Calculated properties

HSE06 on r2SCAN geometries run on low-density a-InGaZnO₄ model with ρ = 5.24 g·cm⁻³, O atom (bonded to 1 In, 1 Ga and 1 Zn; 2.68 Å from the defect) at an O vacancy holding two H (charge +2; as one H on metal and a hydroxyl; the missing O was bonded to 2 Ga and 2 Zn; nearest metals Ga at 1.8 Å, Ga at 1.9 Å, Zn at 2.6 Å, Zn at 3.4 Å and Zn at 3.6 Å) (remark: such values missed their lab check; a learned potential made the glass; includes a lasting rearrangement of the glass) finished: nuclear quadrupole coupling constant C_Q of ¹⁷O = 5.79 MHz